crystal & symmetry & case & theory & surface energy [J/m2] \\
\hline
AlSiCN & P3m1 & (11-20) surface, ending in AlSiCN over AlSiCN & r²SCAN & 2.65 \\
Cu(SCN)2 & P-1 & (100) surface, ending in S over C & r2SCAN+rVV10 & 0.17 \\
Cu2AuPSe4 & I-42m & (001) surface, ending in half a plane of Cu over 2 Se & r²SCAN & 0.26 \\
CaAgAu2Ga2 & P-3m1 & (01-12) surface, ending in Au over Ga & r²SCAN & 0.80 \\